First-principles data

[mBEEF] Ni3Pd [#123], (110) surface, 5.5 Å film: magnetization M = 0.69 Bohr magnetons per atom
[HSE06 hybrid DFT] ScVO3 [R-3], (11-20) surface, 10.3 Å film: magnetization M = 0.40 Bohr magnetons per atom
[BEEF-vdW] AgIrNi6 [#69]: magnetization M = 0.55 Bohr magnetons per atom
[HSE06 hybrid DFT] Cu4MnSe4 [#121], (001) surface, 11.1 Å film: magnetization M = 0.33 Bohr magnetons per atom
[DFT (PBEsol)] CuHgO2 [#12], (010) surface, 4.5 Å film: magnetization M = 0.08 Bohr magnetons per atom
[DFT (PBEsol)] Co4Pt3 [I4/mmm], (100) surface, 5.3 Å film (remark: doubtful: the cells may differ in a second way, such as a distortion that only some of them made, so their differences needn't come from the stated change): magnetization M = 1.20 Bohr magnetons per atom
[HSE06 hybrid DFT] IrTe6V2 [#12], (010) surface, 4.0 Å film: magnetization M = 0.23 Bohr magnetons per atom
[DFT (PBEsol)] BaO6RuTe [#149]: magnetization M = 0.22 Bohr magnetons per atom
[r2SCAN meta-GGA] Ta2VFe3 [P63/mmc] (remark: doubtful): magnetization M = 0.83 Bohr magnetons per atom
[HSE06 hybrid DFT] As2LaU [#123], (110) surface, 5.9 Å film: magnetization M = 0.74 Bohr magnetons per atom
[rVV10] Fe2Ga2S5 [#194], 2D sheet, 2 layers (remark: not the ground state): magnetization M = 0.44 Bohr magnetons per atom
[BEEF-vdW] CoGa4Rh3 [#123]: magnetization M = 0.06 Bohr magnetons per atom
[DFT (PBEsol)] Co3Nb, (0001)-cut slab, about 14 Å thick, with Cu for the outermost Co: magnetization M = 0.12 Bohr magnetons per atom
[r2SCAN meta-GGA] FeRu3CoNi2 [Amm2] (remark: doubtful): magnetization M = 0.48 Bohr magnetons per atom
[SCAN+rVV10] Cu2GaFeS4 [C2]: magnetization M = 0.60 Bohr magnetons per atom
[r2SCAN+rVV10] MnAg3Se4 [I-42m], (100) surface, 11.7 Å film: magnetization M = 0.27 Bohr magnetons per atom
[r2SCAN meta-GGA] Zr3ScFeCo3 [C2/c]: magnetization M = 0.32 Bohr magnetons per atom
[DFT-LDA] uranium monosilicide [#62]: magnetization M = 0.46 Bohr magnetons per atom
[N12] copper niobate, (100)-cut slab, about 11 Å thick (on the ordered crystal's own axes), with Se for the outermost O: magnetization M = 0.02 Bohr magnetons per atom
[DFT-LDA] CrIrNi, (010)-cut slab, about 8 Å thick (on the ordered crystal's own axes), with Mn for the outermost Cr (remark: doubtful): magnetization M = 0.28 Bohr magnetons per atom
[r2SCAN meta-GGA] Co2ScZr [#225] (remark: doubtful): magnetization M = 0.30 Bohr magnetons per atom
[DFT (PBEsol)] cesium plutonyl chloride [#12], (001) surface, 5.9 Å film: magnetization M = 0.22 Bohr magnetons per atom
[DFT (PBEsol)] FeGa4IrY2 [#38], (010) surface, 8.4 Å film (remark: not the ground state): magnetization M = 0.24 Bohr magnetons per atom
[DFT (PBEsol)] ThCr2Si2-type Co2LaP2, (101) surface, 10.6 Å film: magnetization M = 0.00 Bohr magnetons per atom
[rVV10] FeGeOSe [Pca21] (remark: not the ground state): magnetization M = 1.00 Bohr magnetons per atom
[r2SCAN meta-GGA] FeCr2Se4 [C2/m], (010) surface, 3.6 Å film: magnetization M = 1.43 Bohr magnetons per atom
[HSE06 hybrid DFT] CoNi2, (001)-cut slab, about 10 Å thick, with Si for the outermost Ni: magnetization M = 0.94 Bohr magnetons per atom
[DFT (PBEsol)] Mn2Fe2Ni2Pd [Imm2] (remark: doubtful): magnetization M = 0.10 Bohr magnetons per atom
[r2SCAN meta-GGA] CuNi8 [#139]: magnetization M = 0.63 Bohr magnetons per atom
[HISS] AuBr6Cs2Mn [#139], (100) surface, 11.6 Å film: magnetization M = 0.40 Bohr magnetons per atom
[r2SCAN meta-GGA] iridium tetrafluoride [#43], (100) surface, 14.0 Å film: magnetization M = 0.33 Bohr magnetons per atom
[DFT (PBEsol)] HfCoPt2 [I4/mmm], (100) surface, 3.9 Å film (remark: doubtful): magnetization M = 0.34 Bohr magnetons per atom